{"compound": "Co2PtTi3", "space_group": "P4/mmm, tetragonal", "method": "r2SCAN meta-GGA", "plasma frequency [eV]": 4.02, "v_F,rms [×10⁵ m/s]": 3.12, "ρλ [×10⁻¹⁶ Ω m²]": 10.5, "lowest free-carrier plasma energy [eV]": 2.73, "maximum plasma frequency [eV]": 4.53, "ρλ product along the best axis [×10⁻¹⁶ Ω m²]": 8.42}
{"compound": "Ag4Al4Sr3", "space_group": "I-43m, cubic", "method": "r2SCAN meta-GGA", "plasma frequency [eV]": 2.62, "v_F,rms [×10⁵ m/s]": 2.57, "ρλ [×10⁻¹⁶ Ω m²]": 20.0}
{"compound": "LaAu3Sb2", "space_group": "P-1", "method": "r2SCAN meta-GGA", "plasma frequency [eV]": 2.03, "v_F,rms [×10⁵ m/s]": 5.10, "ρλ [×10⁻¹⁶ Ω m²]": 67.4, "lowest free-carrier plasma energy [eV]": 1.50, "maximum plasma frequency [eV]": 2.41, "ρλ product along the best axis [×10⁻¹⁶ Ω m²]": 52.8}
{"compound": "BaCaPd", "space_group": "Pmma, orthorhombic", "method": "r2SCAN+rVV10", "plasma frequency [eV]": 1.91, "v_F,rms [×10⁵ m/s]": 4.17, "ρλ [×10⁻¹⁶ Ω m²]": 60.5, "lowest free-carrier plasma energy [eV]": 1.78, "maximum plasma frequency [eV]": 1.98, "ρλ product along the best axis [×10⁻¹⁶ Ω m²]": 57.0}
{"compound": "FeCo2Ir", "space_group": "P4/mmm", "method": "r2SCAN meta-GGA", "plasma frequency [eV]": 6.46, "v_F,rms [×10⁵ m/s]": 5.31, "ρλ [×10⁻¹⁶ Ω m²]": 7.29, "lowest free-carrier plasma energy [eV]": 6.35, "maximum plasma frequency [eV]": 6.52, "ρλ product along the best axis [×10⁻¹⁶ Ω m²]": 7.22}
{"compound": "CoPd5Te", "space_group": "P4/mmm, tetragonal", "method": "r2SCAN meta-GGA", "plasma frequency [eV]": 2.77, "v_F,rms [×10⁵ m/s]": 3.69, "ρλ [×10⁻¹⁶ Ω m²]": 27.2, "lowest free-carrier plasma energy [eV]": 2.63, "maximum plasma frequency [eV]": 3.04, "ρλ product along the best axis [×10⁻¹⁶ Ω m²]": 26.2}
{"compound": "Ca2Cu4Ga3Pd", "space_group": "P-4m2, tetragonal", "method": "r2SCAN meta-GGA", "plasma frequency [eV]": 5.75, "v_F,rms [×10⁵ m/s]": 7.25, "ρλ [×10⁻¹⁶ Ω m²]": 11.2, "lowest free-carrier plasma energy [eV]": 4.52, "maximum plasma frequency [eV]": 6.27, "ρλ product along the best axis [×10⁻¹⁶ Ω m²]": 9.45}
{"compound": "IS4V", "space_group": "P-1, triclinic", "method": "r2SCAN+rVV10", "plasma frequency [eV]": 1.33, "v_F,rms [×10⁵ m/s]": 2.51, "ρλ [×10⁻¹⁶ Ω m²]": 93.0, "lowest free-carrier plasma energy [eV]": 0.17, "maximum plasma frequency [eV]": 2.23, "ρλ product along the best axis [×10⁻¹⁶ Ω m²]": 37.0}
{"compound": "Ag3YZn", "space_group": "P21/m, monoclinic", "method": "r2SCAN meta-GGA", "plasma frequency [eV]": 3.36, "v_F,rms [×10⁵ m/s]": 4.70, "ρλ [×10⁻¹⁶ Ω m²]": 22.5, "lowest free-carrier plasma energy [eV]": 2.93, "maximum plasma frequency [eV]": 4.00, "ρλ product along the best axis [×10⁻¹⁶ Ω m²]": 16.9}
{"compound": "B6Fe20Ti3", "space_group": "Fm-3m, cubic", "method": "r2SCAN meta-GGA", "plasma frequency [eV]": 2.52, "v_F,rms [×10⁵ m/s]": 1.95, "ρλ [×10⁻¹⁶ Ω m²]": 21.3, "current spin polarization [%]": 78}
{"compound": "AlRh2Sr2", "space_group": "C2/c, monoclinic", "method": "r2SCAN meta-GGA", "plasma frequency [eV]": 3.17, "v_F,rms [×10⁵ m/s]": 4.74, "ρλ [×10⁻¹⁶ Ω m²]": 24.5, "lowest free-carrier plasma energy [eV]": 2.95, "maximum plasma frequency [eV]": 3.53, "ρλ product along the best axis [×10⁻¹⁶ Ω m²]": 20.6}
{"compound": "ScZrTi", "space_group": "P-3m1", "method": "r2SCAN meta-GGA", "plasma frequency [eV]": 2.94, "v_F,rms [×10⁵ m/s]": 3.07, "ρλ [×10⁻¹⁶ Ω m²]": 18.6, "lowest free-carrier plasma energy [eV]": 1.85, "maximum plasma frequency [eV]": 3.36, "ρλ product along the best axis [×10⁻¹⁶ Ω m²]": 14.5}
{"compound": "InNTiZr", "space_group": "P-3m1, trigonal", "method": "r2SCAN meta-GGA", "plasma frequency [eV]": 2.84, "v_F,rms [×10⁵ m/s]": 3.33, "ρλ [×10⁻¹⁶ Ω m²]": 23.3, "lowest free-carrier plasma energy [eV]": 2.15, "maximum plasma frequency [eV]": 3.14, "ρλ product along the best axis [×10⁻¹⁶ Ω m²]": 18.9}
{"compound": "NbVW", "space_group": "Cmme, orthorhombic", "method": "r2SCAN meta-GGA", "plasma frequency [eV]": 6.48, "v_F,rms [×10⁵ m/s]": 5.30, "ρλ [×10⁻¹⁶ Ω m²]": 6.80, "lowest free-carrier plasma energy [eV]": 5.39, "maximum plasma frequency [eV]": 7.58, "ρλ product along the best axis [×10⁻¹⁶ Ω m²]": 4.99}
{"compound": "CuGe3La4", "space_group": "Pmm2, orthorhombic", "method": "r2SCAN meta-GGA", "plasma frequency [eV]": 1.84, "v_F,rms [×10⁵ m/s]": 2.58, "ρλ [×10⁻¹⁶ Ω m²]": 39.7, "lowest free-carrier plasma energy [eV]": 1.20, "maximum plasma frequency [eV]": 2.51, "ρλ product along the best axis [×10⁻¹⁶ Ω m²]": 22.4}
{"compound": "IrRh4Sn3Sr2", "space_group": "P-4m2, tetragonal", "method": "r2SCAN meta-GGA", "plasma frequency [eV]": 2.97, "v_F,rms [×10⁵ m/s]": 3.47, "ρλ [×10⁻¹⁶ Ω m²]": 20.7, "lowest free-carrier plasma energy [eV]": 2.75, "maximum plasma frequency [eV]": 3.37, "ρλ product along the best axis [×10⁻¹⁶ Ω m²]": 14.0}
{"compound": "CuFe4Hf", "space_group": "F-43m, cubic", "method": "r2SCAN meta-GGA", "plasma frequency [eV]": 3.55, "v_F,rms [×10⁵ m/s]": 4.22, "ρλ [×10⁻¹⁶ Ω m²]": 18.8, "current spin polarization [%]": 54}
{"compound": "Ni3PtSc2Si4", "space_group": "P-4m2, tetragonal", "method": "r2SCAN meta-GGA", "plasma frequency [eV]": 3.96, "v_F,rms [×10⁵ m/s]": 4.87, "ρλ [×10⁻¹⁶ Ω m²]": 16.8, "lowest free-carrier plasma energy [eV]": 3.82, "maximum plasma frequency [eV]": 4.03, "ρλ product along the best axis [×10⁻¹⁶ Ω m²]": 15.5}
{"compound": "Ca2S6Y3", "space_group": "C2/m, monoclinic", "method": "r2SCAN meta-GGA", "plasma frequency [eV]": 2.79, "v_F,rms [×10⁵ m/s]": 5.51, "ρλ [×10⁻¹⁶ Ω m²]": 35.3, "lowest free-carrier plasma energy [eV]": 2.55, "maximum plasma frequency [eV]": 2.96, "ρλ product along the best axis [×10⁻¹⁶ Ω m²]": 31.7}
{"compound": "Ba4Ga2Mg3", "space_group": "C2/m, monoclinic", "method": "r2SCAN meta-GGA", "plasma frequency [eV]": 1.85, "v_F,rms [×10⁵ m/s]": 2.72, "ρλ [×10⁻¹⁶ Ω m²]": 43.0, "lowest free-carrier plasma energy [eV]": 1.48, "maximum plasma frequency [eV]": 2.30, "ρλ product along the best axis [×10⁻¹⁶ Ω m²]": 31.0}
{"compound": "Ag3In4La2Mg", "space_group": "P-4m2, tetragonal", "method": "r2SCAN meta-GGA", "plasma frequency [eV]": 4.35, "v_F,rms [×10⁵ m/s]": 5.55, "ρλ [×10⁻¹⁶ Ω m²]": 15.8, "lowest free-carrier plasma energy [eV]": 3.47, "maximum plasma frequency [eV]": 4.72, "ρλ product along the best axis [×10⁻¹⁶ Ω m²]": 13.6}
{"compound": "GdIn", "space_group": "Pmmm", "method": "r2SCAN meta-GGA", "plasma frequency [eV]": 3.73, "v_F,rms [×10⁵ m/s]": 4.89, "ρλ [×10⁻¹⁶ Ω m²]": 19.9, "lowest free-carrier plasma energy [eV]": 2.35, "maximum plasma frequency [eV]": 4.34, "ρλ product along the best axis [×10⁻¹⁶ Ω m²]": 14.6}
{"compound": "LaMg2Pd2Sn2", "space_group": "R-3m, rhombohedral", "method": "r2SCAN meta-GGA", "plasma frequency [eV]": 4.35, "v_F,rms [×10⁵ m/s]": 6.01, "ρλ [×10⁻¹⁶ Ω m²]": 16.3, "lowest free-carrier plasma energy [eV]": 3.66, "maximum plasma frequency [eV]": 4.66, "ρλ product along the best axis [×10⁻¹⁶ Ω m²]": 14.1}
{"compound": "CaLaTe2", "space_group": "P63/mmc, hexagonal", "method": "r2SCAN+rVV10", "plasma frequency [eV]": 0.67, "v_F,rms [×10⁵ m/s]": 2.25, "ρλ [×10⁻¹⁶ Ω m²]": 257, "lowest free-carrier plasma energy [eV]": 0.66, "maximum plasma frequency [eV]": 0.68, "ρλ product along the best axis [×10⁻¹⁶ Ω m²]": 232}
{"compound": "Au2PtZn8", "space_group": "C2/m, monoclinic", "method": "r2SCAN meta-GGA", "plasma frequency [eV]": 6.77, "v_F,rms [×10⁵ m/s]": 10.4, "ρλ [×10⁻¹⁶ Ω m²]": 11.6, "lowest free-carrier plasma energy [eV]": 6.30, "maximum plasma frequency [eV]": 7.12, "ρλ product along the best axis [×10⁻¹⁶ Ω m²]": 10.7}
{"compound": "CuHfTi", "space_group": "I4mm, tetragonal", "method": "r2SCAN meta-GGA", "plasma frequency [eV]": 3.27, "v_F,rms [×10⁵ m/s]": 3.69, "ρλ [×10⁻¹⁶ Ω m²]": 18.7, "lowest free-carrier plasma energy [eV]": 2.54, "maximum plasma frequency [eV]": 3.57, "ρλ product along the best axis [×10⁻¹⁶ Ω m²]": 15.3}
{"compound": "FeRhSb2Ti2", "space_group": "R3m, rhombohedral", "method": "r2SCAN meta-GGA", "plasma frequency [eV]": 1.21, "v_F,rms [×10⁵ m/s]": 1.77, "ρλ [×10⁻¹⁶ Ω m²]": 63.6, "lowest free-carrier plasma energy [eV]": 0.29, "maximum plasma frequency [eV]": 1.47, "ρλ product along the best axis [×10⁻¹⁶ Ω m²]": 43.6}
{"compound": "Y4Ni3Cu", "space_group": "Pmm2", "method": "r2SCAN meta-GGA", "plasma frequency [eV]": 4.00, "v_F,rms [×10⁵ m/s]": 4.23, "ρλ [×10⁻¹⁶ Ω m²]": 14.0, "lowest free-carrier plasma energy [eV]": 2.55, "maximum plasma frequency [eV]": 4.95, "ρλ product along the best axis [×10⁻¹⁶ Ω m²]": 9.34}
{"compound": "Au3Ba2Ga4In", "space_group": "P-4m2, tetragonal", "method": "r2SCAN meta-GGA", "plasma frequency [eV]": 4.45, "v_F,rms [×10⁵ m/s]": 6.11, "ρλ [×10⁻¹⁶ Ω m²]": 16.0, "lowest free-carrier plasma energy [eV]": 3.34, "maximum plasma frequency [eV]": 4.91, "ρλ product along the best axis [×10⁻¹⁶ Ω m²]": 12.7}
{"compound": "NbNi5", "space_group": "F-43m, cubic", "method": "r2SCAN meta-GGA", "plasma frequency [eV]": 3.12, "v_F,rms [×10⁵ m/s]": 2.69, "ρλ [×10⁻¹⁶ Ω m²]": 14.8, "current spin polarization [%]": -37}
{"compound": "C3S3Ti2V4", "space_group": "C2/c, monoclinic", "method": "r2SCAN meta-GGA", "plasma frequency [eV]": 2.01, "v_F,rms [×10⁵ m/s]": 2.12, "ρλ [×10⁻¹⁶ Ω m²]": 26.8, "lowest free-carrier plasma energy [eV]": 1.31, "maximum plasma frequency [eV]": 2.29, "ρλ product along the best axis [×10⁻¹⁶ Ω m²]": 20.9}
{"compound": "Ba6PPt2", "space_group": "C2/m, monoclinic", "method": "r2SCAN+rVV10", "plasma frequency [eV]": 1.57, "v_F,rms [×10⁵ m/s]": 3.22, "ρλ [×10⁻¹⁶ Ω m²]": 66.6, "lowest free-carrier plasma energy [eV]": 1.34, "maximum plasma frequency [eV]": 1.69, "ρλ product along the best axis [×10⁻¹⁶ Ω m²]": 59.4}